{"formula": "ordered Cd0.875Hg0.125S0.75Te0.25", "sg": "P3m1, No. 156", "case": "substitutional Cl impurity at the S site (site 1 of 6), 1 in 18", "xc": "r2SCAN+SOC", "remark": "doubtful: it includes the strain energy of another functional's geometry", "ΔE_sub [eV]": 0.52}
{"formula": "(10-10)-oriented Y2Pd6Sb3 surface", "sg": "P-62m, No. 189", "case": "6.6 Å film", "xc": "MACE-MPA-0 (machine-learned potential)", "surface energy σ [J/m^2]": 0.92}